DFT results

HfGe2 (space group C2/c, #15), Zr_Hf, 1 in 10 by HSE06 => density of states within about 0.4 eV of the Fermi level 0.237 states/eV per atom
HfPd4Au4 (space group I4/mmm), (001) surface, 3.9 Å film by PET-OMat-S (machine-learned potential) => surface energy 1.33 J/m²
Ta5Te2 (space group I4/mmm, #139), nanosheet, 1 layer by r²SCAN+D3(BJ)-ATM => work function 3.81 eV
LaZrPd2Sb2 (space group P-3m1) by r²SCAN => lattice constant a 4.586 Å, lattice constant c 7.468 Å, density 8.382 g/cm³, mean distance to the nearest neighbour 2.840 Å, shortest distance between two atoms 2.712 Å